First-principles data

r²SCAN+rVV10 predicts that La5IrAu2 (Pbam, orthorhombic) has a G of 15 GPa and an elastic modulus (E) of 40 GPa.
r2SCAN meta-GGA gives LuFe6Sn6 (P6/mmm) a G of 65 GPa and an elastic modulus (E) of 161 GPa.